Calculated properties

Compound  Space group  Functional  Optical anisotropy Δn  Refractive index
Tl3In3TeS2  P31m  r2SCAN, of the electrons alone, at long wavelengths  0.098  4.356
Rb2BiSbTe4  R-3m  r2SCAN, of the electrons alone, at long wavelengths  1.239  3.268
CsHfIO6  P2/c  r2SCAN, of the electrons alone, at long wavelengths  0.050  1.928
Cs2KSc3Zr2S10  Cm  r2SCAN, of the electrons alone, at long wavelengths  0.536  2.290
LuOCl  R-3m  r2SCAN, of the electrons alone, at long wavelengths  0.111  1.863
K4HfTe3Br2  Cmcm  r2SCAN, of the electrons alone, at long wavelengths  0.956  2.303
KVBr6  Pa-3  r2SCAN, of the electrons alone, at long wavelengths  0.000  3.115
GeAsTe2I  P3m1  r2SCAN, of the electrons alone, at long wavelengths  2.115  5.070